Simulation summary

Within DFT-PBEsol, HfO₂ (polar orthorhombic Pca2₁) doped with Y on 6.25% of the cation sublattice and charge-balanced by vacancies on 1.56% of O sites (ε_biax = +3%, (111) film, one Hf₃₀Y₂O₆₃ SQS, monodomain, axes: 1 long, 3 along P (P = 0 in fluorite)) (remark: not checked against measurements) is found to have a piezoelectric constant e31 of -3.92 C/m², a piezoelectric constant e32 of -2.54 C/m², a piezoelectric constant e15 of -0.61 C/m² and a piezoelectric constant e24 of 0.70 C/m².
Y,Ge-codoped polar orthorhombic (Pca2_1) ZrO₂ with Y on 12.5% and Ge on 6.25% of the cation sites and compensating vacancies on 3.12% of the O sites (cell and ions relaxed to zero stress, single Zr₂₆Y₄Ge₂O₆₂ SQS cell, single-domain state, 1 along the long axis, 3 along P measured from the fluorite phase) was studied in DFT (r2SCAN) (remark: not checked against measurements; the polar phase is strongly distorted), where its piezoelectric constant e31 equals 0.16 C/m², its piezoelectric constant e32 equals -0.85 C/m², its piezoelectric constant e15 equals 0.11 C/m² and its piezoelectric constant e24 equals 0.89 C/m².